When the tetragonal IrRh4(110) surface [#87] (12.7 Å thick film) is calculated with EV93, the work function φ is 3.97 eV.
When the trigonal Ti10Sn7(11-20) surface [#162] (8.1 Å thick film) is calculated with HSE06, the work function φ is 4.05 eV.